Computed values

At the LDA level, Nb4VRh5 [P4/mmm] shows an electronic DOS in a window of about ±0.2 eV centered on the Fermi energy of 0.904 states/eV per atom.
According to LDA+SOC, trigonal tin ditelluride [P-3m1] has an electronic DOS in a window of about ±0.2 eV centered on the Fermi energy of 0.537 states/eV per atom and a mean Fermi velocity ⟨v_F⟩ of 9.189 10⁵ m/s.